Simulation summary

Formula  Symmetry  System  Method  Remark  Result
In5AsSb4  Imm2  -  HISS  -  calculated Eg^dir 0.439 eV
Ag2Ga2GeO6  C2/m  -  DFT (PBEsol)  -  mean atomic volume 12.7 A^3/atom
AuAg2S2  I4/mmm  -  vdW-DF-C09  -  near-Fermi-level density of states (DOS, window half-width ≈ 0.2 eV) 0.209 states/eV per atom
YMn2B2  I4/mmm  -  DFT (LDA)  doubtful: it includes the strain energy of another functional's geometry  formation energy -0.43 eV/atom
BaSrZnAl  R3m  -  v2-sregTM  -  near-Fermi-level density of states (DOS, window half-width ≈ 0.4 eV) 0.974 states/eV per atom
YRuCo2Ga4  R-3m  Zn atom occupying a Ga lattice site (13-fold site), 1 in every 16 substituted  DFT (r2SCAN)  -  near-Fermi-level density of states (DOS, window half-width ≈ 0.4 eV) 0.566 states/eV per atom
Ti8N4O  P-4m2  neutral Ti monovacancy (next to 3 N and 1 O), 26-atom simulation cell  DFT (PBEsol)  doubtful: the average over energy may be far from the value at the Fermi level itself, and can even change the other way  near-Fermi-level density of states (DOS, window half-width ≈ 0.4 eV) 0.575 states/eV per atom
Cs5CuSb2  R-3m  (11-20) surface, 9.5 Å film  HSE03  -  electron affinity 1.78 eV
RaB2SnO6  R-3  neutral native B interstitial, 40-atom simulation cell  r2SCAN+D3(BJ)-ATM  -  total spin magnetic moment of the cell 1 μ_B; highest spin moment of any atom 0.566 μ_B
Li2CaAg2As2  R-3m  neutral Ag monovacancy, 28-atom supercell, referenced to the pure elements  hybrid DFT (HSE06)  doubtful: it includes the strain energy of another functional's geometry  formation energy E_f 0.52 eV
Y4RuPt3  P4/mmm  -  DFT (r2SCAN)  -  formation energy -1.08 eV/atom
SrLa2ZrO6  R3  -  DFT (PBEsol)  -  K0 110 GPa
Ti2Al3  P4/m  (110) surface plane, d_slab = 17.7 Å  DFT (r2SCAN)  -  calculated bandgap energy 0.00 eV
scheelite CaWO4  -  Mn atom occupying a Ca lattice site, 12.5% Mn-doped  hybrid DFT (HSE06)  -  calculated widest band gap in the vicinity of the Fermi level 5.464 eV; calculated electronic gap between occupied and empty levels 5.464 eV; total spin magnetic moment of the cell 5 μ_B; highest spin moment of any atom 4.610 μ_B
Fe5Ir  P4/mmm  (101) surface plane, d_slab = 10.7 Å  HISS  -  total magnetic moment per atom 2.74 μ_B/atom
BiGaO3  Pnma  -  hybrid DFT (HSE06)  -  calculated bandgap energy 4.09 eV